Simulation summary

Formula  Case  Functional  Remark  H-C distance at the transition state (a bond that the reaction forms) [Å]  Hf-N distance at the transition state (a bond that the reaction forms) [Å]  N-H distance at the transition state (a bond that the reaction breaks) [Å]  Hf-C distance at the transition state (a bond that the reaction breaks) [Å]  Lower bound on the transition state's imaginary frequency [cm-1]
(101) face of α-cristobalite (SiO2) bearing 4.9 NH2 groups per square nanometer  reaction N-H* + Hf(MeCp)2Me(OMe) → N-Hf(MeCp)2(OMe)* + CH4 (Hf(MeCp)2Me(OMe) = methoxo(methyl)bis(methylcyclopentadienyl)hafnium), 1.63 nm² surface unit cell  r2SCAN+rVV10  the slab has a lower form; the surface is metastable, as it has a lower form  1.48  2.30  1.22  2.67  1082